Calculated properties

Within r²SCAN+rVV10//rev-vdW-DF2, Cl-precovered Mo(110) (8.9 Cl per nm²) with adsorbed CH2 (surface cell area 1.12 nm²) (remark: the same calculation in rev-vdW-DF2 missed its lab check on clean surfaces; the layer rearranges into a higher form than its reference, and a lower one may exist) is found to have a ΔE_form (ref. CH4(g) and H2(g)) of 1.15 eV and a change in E_ads with respect to the pristine surface (positive = less strongly bound) of 0.96 eV.